clean (110) facet of W, bis(diethylamino)silane adsorbed on a full inhibitor layer of aniline (bound by aniline → C6H6N* + ½ H2; 2.7 per nm²), less one molecule per cell,, 1.48 nm² cell; transition-state theory on rev-vdW-DF2//r²SCAN+rVV10 (remark: not checked against measurements; with estimated vibrations); activation energy for molecular desorption from the Arrhenius equation at 250 °C 2.10 eV; log10 of the first-order rate constant for molecular desorption in s⁻¹ at 150 °C -4.6; log10 of the first-order rate constant for molecular desorption in s⁻¹ at 250 °C 0.2; log10 of the first-order rate constant for molecular desorption in s⁻¹ at 350 °C 3.5
bare cubic TaN(100), distorted, reaction [C6H5N]H* + MoO2Cl2 → [C6H5N]MoO2Cl* + HCl at a full inhibitor layer of aniline (bound by aniline → C6H6N* + ½ H2; 3.9 per nm²), 1.54 nm² cell; r²SCAN+rVV10 (remark: not checked against measurements; its electronic state is in doubt; the ideal slab's distortion is peculiar to this cell); reaction energy with the products still adsorbed, referenced to the separated reactants -0.59 eV; reaction energy from the separated reactants to the separated products -0.45 eV
clean (0001) facet of Ru, reaction Ru(EtCp)2 → C14H17Ru* + H* (by C-H scission; Ru(EtCp)2 = bis(ethylcyclopentadienyl)ruthenium) at a full inhibitor layer of phenylphosphonic acid (bound by PhPO3H2 → PC6H6O3* + ½ H2; 1.9 per nm²), less one molecule per cell,, 1.57 nm² cell, gas at 10 Pa; transition-state theory on rev-vdW-DF2//r²SCAN+rVV10 (remark: not checked against measurements; with estimated vibrations); log10(net TOF / s⁻¹) at 150 °C, without competing reactions 4.2; log10(net TOF / s⁻¹) at 250 °C, without competing reactions 4.1; log10(net TOF / s⁻¹) at 350 °C, without competing reactions 4.1
β-Si₃N₄(0001) with surface group densities of 6.0 nm⁻² (OH) and 6.0 nm⁻² (NH), reaction O-[C4H12NSi]* + MoCl5 → O-MoCl4* + [C4H12NSi]Cl at a full inhibitor layer of bis(dimethylamino)dimethylsilane (bound by SiMe2(NMe2)2 + H* → SiC4H12N* + C2H7N; 2.0 per nm²), 1.50 nm² cell; rev-vdW-DF2//r²SCAN+rVV10 (remark: not checked against measurements; the slab has a lower form); reaction energy with the products still adsorbed, referenced to the separated reactants 0.36 eV